IrNiY<sub>2</sub>(110) surface (Fm-3m, #225), film thickness 11.9 Å by DFT-LDA (remark: doubtful: it includes the strain energy of another functional's geometry) -> surface energy γ 1.4 J m⁻²
ordered Cd<sub>0.8</sub>Zn<sub>0.2</sub>S<sub>0.8</sub>Te<sub>0.2</sub>(11-20) surface (R3m, #160), film thickness 6.2 Å by PET-OMAD-S+D3(BJ) (machine-learned potential) -> surface energy γ 0.6 J m⁻²
NpAsTe (P4/nmm), (100) surface, 4.1 Å film by LDA+SOC (remark: doubtful: it includes the strain energy of another functional's geometry) -> surface energy γ 1.0 J m⁻²
IrSnU(10-10) surface (P-62m, #189), film thickness 18.9 Å by DFT (PBEsol) -> density of states within about 0.2 eV of the Fermi energy 1.950 states/eV per atom, spin polarization around the Fermi energy 84.39 %, largest local spin magnetic moment μ<sub>spin</sub> 2.070 Bohr magnetons
CsHgFCl2 (P21/m), S substituting for F, 1 in 6 by r2SCAN meta-GGA -> total spin magnetic moment of the cell 1 Bohr magnetons, largest local spin magnetic moment μ<sub>spin</sub> 0.545 Bohr magnetons
Hf2IrAl3 (P63/mmc) by r2SCAN meta-GGA -> formation energy per atom -0.8 eV/atom
Ni3Ge4 (C2/m) by PET-OMat-S (machine-learned potential) -> incompressibility 125 GPa
AlGaNP(11-20) surface (P3m1, #156), film thickness 5.2 Å by DFT (PBEsol) -> IP 5.4 eV
MoRu<sub>2</sub>, (0001)-oriented film, ~13 Å thick, outermost Ru replaced by Ni by WC -> density of states within about 0.2 eV of the Fermi energy 0.893 states/eV per atom
ordered TiNiGe<sub>0.5</sub>Si<sub>0.5</sub>(010) surface (Pmc2<sub>1</sub>, #26), film thickness 7.0 Å by HSE06 hybrid DFT -> work function φ 4.0 eV
Ti4Nb3Pt2, (10-10) film, about 8 Å thick (on the ordered crystal's own axes), with Pd for the outermost Pt by HSE06 hybrid DFT (remark: doubtful: this k-mesh is coarse for a metal) -> work function φ 3.8 eV
BaInRh<sub>2</sub>(10-10) surface (P6<sub>3</sub>/mmc, #194), film thickness 8.0 Å by r2SCAN meta-GGA -> work function φ 3.0 eV
BaBiBrCa(10-11) surface (R-3m, #166), film thickness 4.5 Å by r²SCAN+rVV10 -> surface energy γ 0.5 J m⁻²
Nb<sub>5</sub>Te<sub>4</sub>(101) surface (I4/m, #87), film thickness 6.8 Å by DFT (PBEsol) -> density of states within about 0.2 eV of the Fermi energy 0.669 states/eV per atom
CoNiZr<sub>2</sub>(100) surface (P2<sub>1</sub>/m, #11), film thickness 9.8 Å by vdW-DF3-opt1 -> work function φ 3.8 eV
HfS<sub>4</sub>Sn (Pmc2<sub>1</sub>, #26), nanosheet, 3 ML by rVV10 -> electron affinity χ 6.4 eV
Li4Sr2AsPH2 (Amm2) by r2SCAN meta-GGA -> m<sub>e</sub>* 0.82 m_0
ordered Sr<sub>0.5</sub>Ca<sub>0.5</sub>InAlSe<sub>4</sub> (P422, #89) by PET-MAD-S 1.6+D3(BJ) (machine-learned potential) -> formation energy per atom -1.3 eV/atom
Ag<sub>4</sub>AuMg<sub>2</sub>Pd<sub>5</sub> (Cm, #8) by r2SCAN meta-GGA -> atomic volume 16 Å3/atom
Al<sub>5</sub>Ni<sub>2</sub>Ti (I4/mmm, #139) by rMS-RPBEl -> density of states within about 0.4 eV of the Fermi energy 0.328 states/eV per atom
ordered Sc<sub>0.8</sub>Ga<sub>0.2</sub>N(010) surface (Immm, #71), film thickness 6.7 Å by MACE-MPA-0+D3(BJ) (machine-learned potential) -> surface energy γ 1.7 J m⁻²
Cu<sub>4</sub>Ge<sub>2</sub>Ti<sub>3</sub>(10-10) surface (P-62m, #189), film thickness 10.6 Å by r2SCAN meta-GGA -> work function φ 3.7 eV
Br<sub>4</sub>Cs<sub>2</sub>I<sub>2</sub>Tc (I4/mmm, #139), neutral technetium vacancy, 36-atom simulation cell, with respect to the elemental phases by PET-OMAD-S (machine-learned potential) -> energy of formation 2.3 eV
chromium disulfide (CrS<sub>2</sub>) (Pa-3, #205) by r2SCAN meta-GGA -> lattice parameter a 5.766 Å